Calculated properties

orthorhombic ordered Ta0.5Nb1.5C in Pmn21, #31, neutral vacancy on the C sublattice (V_C) (next to 4 Nb and 2 Ta), 24-atom supercell; r2SCAN; average outward displacement of the defect's nearest neighbors: 0.036 Å; max. displacement of host atoms: 0.069 Å
tetragonal Rh4LaSr2Sb3 in P-4m2, #115, neutral vacancy on the Sr sublattice (V_Sr), 30-atom supercell; r2SCAN; average outward displacement of the defect's nearest neighbors: -0.039 Å; max. displacement of host atoms: 0.530 Å
triclinic Cu7Au3 in P-1, #2, neutral vacancy on the Cu sublattice (V_Cu) (site 4 of 4), 30-atom supercell; r2SCAN; average outward displacement of the defect's nearest neighbors: -0.017 Å; max. displacement of host atoms: 0.078 Å
monoclinic Sn3WS5Se3 in Cm, #8, neutral W-on-Sn antisite defect (W_Sn) (next to 5 S and 1 Se), 24-atom supercell; r2SCAN; average outward displacement of the defect's nearest neighbors: -0.168 Å; max. displacement of host atoms: 0.376 Å